HSE06 predicts that Sc<sub>2</sub>GeI<sub>2</sub> in R-3m, no. 166 has a theoretical least direct gap of 1.18 eV, a theoretical band gap with spin-orbit coupling of 0.26 eV and a theoretical least direct gap with spin-orbit coupling of 1.17 eV.

r2SCAN gives CuZn<sub>2</sub> in Cmcm, no. 63 an absorption of a small sphere in water (400 to 700 nm) of 16 μm²/μm³ and an absorption of a small sphere in water (700 to 1350 nm) of 1.6 μm²/μm³.

r2SCAN+rVV10 gives Cs2SrYbAs2 in P-4m2 a quadrupole coupling size (Sr) of 34.5 MHz, a highest NQR line (Sr) of 5.74 MHz, a field gradient Vzz (As) of -4.83 ×10²¹ V/m², a field gradient's asymmetry (As) of 0.12, a quadrupole coupling size (As) of 36.3 MHz and a highest NQR line (As) of 18.2 MHz.

r2SCAN predicts that Ho<sub>2</sub>LuN<sub>3</sub> in P-3m1, no. 164 (remark: 4f levels left out) has a theoretical least direct gap of 0.84 eV.